Computed values

Task: estimate the r2SCAN result for C substituting for Si close to the interface of SiO$_{2}$ with the polar 4H-SiC surfaces (0.8 Å into the 4H-SiC from interface 1, the Si face, (0001), of 4H-SiC against SiO2) (remark: one site in one model; one charge is only metastable; the same calculation in HSE06 missed its lab check).
Answer: trap energy E$_{T}$ − E$_{V}$ for the -1/-2 transition, with E$_{V}$ of 4H-SiC 2.61 eV